BaHfAs2 (space group #166) | r2SCAN | calculated band gap: 0.0 eV